Simulation summary

With PBEsol, we obtain for a (11-20)-oriented C2 Ta1 Zr1 surface (R-3m, #166) (slab thickness = 6.4 Å) an E_vac − E_F of 3.7 eV.

With PBEsol, we obtain for an As_Ge center (next to 2 Si and 2 Sn) in ordered Sn0.125Si0.375Ge0.5 (Pmm2, #25) (site fraction 1/16) a substitution energy of 0.4 eV.